Computed values

orthorhombic La₆Au₂Al (space group Immm, no. 71); r2SCAN meta-GGA; plasma frequency: 1.88 eV; root mean square (RMS) electron velocity on the Fermi surface: 1.96 ×10⁵ m/s; ρ_0 × λ: 29.6 ×10⁻¹⁶ Ω m²; smallest intraband plasma frequency: 1.78 eV; maximum plasma energy ħω_p: 1.99 eV; resistivity–mean free path product along the best axis: 26.7 ×10⁻¹⁶ Ω m²
triclinic Ta₈Nb₃W₂ (space group P1̄, no. 2); r2SCAN meta-GGA; plasma frequency: 5.34 eV; root mean square (RMS) electron velocity on the Fermi surface: 4.31 ×10⁵ m/s; ρ_0 × λ: 8.04 ×10⁻¹⁶ Ω m²; smallest intraband plasma frequency: 5.05 eV; maximum plasma energy ħω_p: 5.71 eV; resistivity–mean free path product along the best axis: 6.99 ×10⁻¹⁶ Ω m²